Simulation summary

Formula, Space group, Functional, ⟨q_Bader⟩(Ti) [e], ⟨q_Bader⟩(Fe) [e], ⟨q_Bader⟩(Rh) [e], ⟨q_Bader⟩(Ga) [e]
FeGaRhTi, F-43m, r2SCAN meta-GGA, 1.43, -0.35, -1.25, 0.17